## GeO6SnSr2 [I4/m, #87]
HSE06 results
calculated smallest valence-to-conduction band separation at the same k-point: 3.06 eV
mass per unit volume: 6.38 g/cm3
formation energy ΔE_cp relative to the most competing phases: 66 meV per atom

## Fe3Se2S4 [P21/c]
r²SCAN results
mass per unit volume: 5.78 g/cm3
formation energy ΔE_cp relative to the most competing phases: 28 meV per atom
cohesion energy: 3.85 eV atom⁻¹

## YCuS2 [Pnma]
r²SCAN results
calculated E_gap: 1.9 eV

## AlLiPdPt [F-43m, #216]
GGA-PBEsol results
mass per unit volume: 10.58 g/cm3
density of states at the Fermi energy: 0.37 per eV per atom

## ClIZr [P3m1, #156], wavelength: 633, thickness: 10
PBE+D3 results
minimum plasma energy over polarizations: 0.91 eV
transparency bandwidth above the lowest plasmon energy: 0.00 eV
reflectance R at λ = 633 nm: 40 %
plasmonic quality factor −ε_1/ε_2 at 633 nm: 0.00
CIELAB lightness: 63
red–green coordinate a*: -7

## AgCdN3O6 [R3, #146]
G₀W₀@r²SCAN results
lowest direct QP gap from one-shot GW starting from r2SCAN: 4.83 eV
lowest direct bandgap relative to the fundamental bandgap (one-shot GW from r2SCAN): 0.02 eV

## CuInSe2 [P3m1], no spin
r²SCAN results
mass per unit volume: 6.26 g/cm3
cohesion energy: 3.29 eV atom⁻¹
density of states at the Fermi energy: 0.051 per eV per atom
expt.: CuInSe2 (I-42d): cohesive energy = 3.239 eV per atom (mass spectrometry); CuInSe2 (chalcopyrite, I-42d): density = 5.77 g/cm³

## AlO4Ta [P21/c, #14], temperature: 300
Boltzmann equation in PET-MAD, on a structure that the potential relaxed and DFT didn't results
off-diagonal share of the lattice thermal conductivity at 300 K in an MLIP-based BTE calculation: 6 %
Γ_4ph/Γ_total of heat-carrying modes (300 K, BTE, ML potential): 6 %
MLIP-BTE mean free path Λ_50 at 50% thermal conductivity accumulation at 300 K: 16.6 nm

## CaZn2 [Imma, #74]
r²SCAN results
mass per unit volume: 4.59 g/cm3
formation energy ΔE_cp relative to the most competing phases: -35 meV per atom
cohesion energy: 1.99 eV atom⁻¹
density of states at the Fermi energy: 0.46 per eV per atom

## YMgGa [P-62m]
r²SCAN results
plasmonic quality factor −ε_1/ε_2 at 300 nm: 0.42
reflectance R at λ = 300 nm: 48 %
daylight transmittance at a film thickness of 10 nm: 18 %
reflectance contrast between polarisations at 300 nm: 1 points

## IOSb [Pnma, #62]
r²SCAN+rVV10 results
formation energy from the elements: -1.0 eV atom⁻¹

## F2KN3P2 [Pmn21, #31]
r²SCAN results
mass per unit volume: 2.84 g/cm3
formation energy ΔE_cp relative to the most competing phases: 8 meV per atom
cohesion energy: 4.47 eV atom⁻¹

## AlHYbZn [P4/nmm, #129]
GGA-PBE results
net magnetic moment μ: 0.0 μ_B/atom

## As2O [Pmn21]
r²SCAN results
high-frequency relative permittivity: 11.65

## CaCu2Si [P63/mmc, #194]
r²SCAN results
mass per unit volume: 4.57 g/cm3
formation energy ΔE_cp relative to the most competing phases: -2 meV per atom
cohesion energy: 3.98 eV atom⁻¹
density of states at the Fermi energy: 0.30 per eV per atom

## Ac2SrTe3 [Immm, #71]
r²SCAN+rVV10 results
mass per unit volume: 6.93 g/cm3
formation energy ΔE_cp relative to the most competing phases: 20 meV per atom
cohesion energy: 4.69 eV atom⁻¹
density of states at the Fermi energy: 0.45 per eV per atom